DFT results

Formula, Case, Theory, "Shortest C-Ru distance (adsorbate C, surface Ru) [angstrom]", "Shortest H-Ru distance (adsorbate H, surface Ru) [angstrom]", "Shortest O-Ru distance (adsorbate O, surface Ru) [angstrom]", Maximum C–H bond distance in the adsorbate [angstrom], C–C bond length in the adsorbate [angstrom], d(C–O) in the adsorbate [angstrom]
CH₂CH₂OH on the COD-covered Ru(0001) surface (1.3 COD nm⁻²), "1.59 nm² cell, cod: 1,5-cyclooctadiene", rev-vdW-DF2, 2.18, 1.97, 2.26, 1.16, 1.52, 1.45